DFT results

Crystal & Symmetry & Case & measured & Theory & Remark & Result \\
\hline
Sr2AgSb & R-3m & - & - & WC & doubtful: the gap is so narrow that the bands may be crossed or inverted & calculated direct band gap 0.152 eV \\
monoclinic aluminium niobate & - & - & - & PET-OMAD-S (machine-learned potential) & - & G_VRH 76.77 GPa; E_VRH 201.5 GPa; Poisson's ratio (Voigt–Reuss–Hill average) 0.312; polycrystalline longitudinal elastic wave velocity vl 8.064 km s⁻¹; aggregate shear-wave velocity VS 4.214 km s⁻¹; ΘD (elastic) 617.0 K \\
molybdenum dinitride & P63/mmc & - & - & r²SCAN & - & cell volume per atom 9.5 Å³ per atom \\
Cd2BeS2Te & P3m1 & - & - & HSE & - & calculated band-gap energy 0.81 eV \\
ordered In0.75Al0.25As0.5Sb0.5 & Cmm2 & - & - & SevenNet-l3i5 (machine-learned potential) & - & K0 45 GPa \\
tungsten telluride & R3m & - & - & HSE & - & calculated direct band gap 1.472 eV \\
CaIn2SnO6 & R3 & at 3 gigapascals & - & HISS & - & cell volume per atom 12.5 Å³ per atom \\
Pt4Pd3Al & I4/mmm & - & - & HSE & - & calculated band-gap energy 0.00 eV \\
ordered Cs1.5Rb0.5PdTe1.5Se0.5 & P1 & - & - & GGA-PBEsol & doubtful & mean clamped-ion dielectric constant 7.356; static refractive index n(0) averaged over directions 2.712 \\
ordered Ge0.125Si0.875C & P-4m2 & - & - & GGA-PBEsol & - & aggregate shear-wave velocity VS 7.097 km s⁻¹; ΘD (elastic) 1061 K \\
TiWC & Cm & - & - & GGA-PBEsol & - & formation energy per atom -0.53 eV atom⁻¹ \\
Li2SnSTe2 & P3m1 & - & - & GGA-PBEsol & without LO-TO splitting & highest optical phonon frequency at Γ 282 1/cm \\
L21 TiCo2Al & - & +3.6% biaxial strain in (001), no Poisson relaxation & - & SevenNet-0 (machine-learned potential) & - & lowest optical-branch frequency at the BZ center (negative for an imaginary mode) 87.58 1/cm \\
TaWPt6 & P-6m2 & - & - & GGA-PBEsol & - & formation energy per atom -0.49 eV atom⁻¹ \\
NbCuNi6 & Cmmm & - & - & MN15-L & - & density of electronic states g(E) within roughly 0.2 eV on either side of the Fermi level 0.991 states/eV per atom \\
SrHfNb2O8 & P-3m1 & in the SrHfV2O8 lattice & - & r²SCAN & - & lowest optical-branch frequency at the BZ center (negative for an imaginary mode) -95.02 1/cm; mean clamped-ion dielectric constant 3.600; static refractive index n(0) averaged over directions 1.897; refractive index difference ne − no 0.002 \\
Pt2Rh & I4/mmm & - & - & GGA-PBEsol & - & density of electronic states g(E) within roughly 0.2 eV on either side of the Fermi level 1.880 states/eV per atom; average Fermi velocity 3.707 10⁵ m/s; Drude ħω_p (rms average over x, y and z) 8.281 eV; Drude plasma frequency for light polarized in the basal plane 8.340 eV; Drude plasma energy ħω_p along the c axis 8.161 eV; orientation-averaged ρλ product 3.401 10⁻¹⁶ Ω m² \\
Kr & Pm-3n & at 1.5 GPa & Kr (solid) at ambient pressure: band gap = 11.6 eV (ionization to conduction band bottom) & ωB97X & - & calculated band-gap energy 12.78 eV \\
CoAgCu3 & R3m & - & - & EAM (force field) & - & lowest optical-branch frequency at the BZ center (negative for an imaginary mode) 48.30 1/cm \\
WMn2Si & Fm-3m & - & - & r²SCAN & - & second-order elastic constant C44 158.8 GPa; Poisson's ratio (Voigt–Reuss–Hill average) 0.277; polycrystalline longitudinal elastic wave velocity vl 6.747 km s⁻¹; aggregate shear-wave velocity VS 3.747 km s⁻¹; ΘD (elastic) 544.1 K \\
lead metasilicate & Pm-3m & -4.5% biaxial strain in (001), no Poisson relaxation & - & r²SCAN & - & ε(0) 52.0 \\
BaFeRhP2 & I-4m2 & - & - & MS-PBEl & - & formation energy per atom -0.85 eV atom⁻¹ \\
ScZrFeCo & P4mm & - & - & r2SCAN+rVV10 & - & density of electronic states g(E) within roughly 0.4 eV on either side of the Fermi level 0.426 states/eV per atom \\
HfAuZn2 & F-43m & - & - & r²SCAN & - & calculated band-gap energy 0.00 eV \\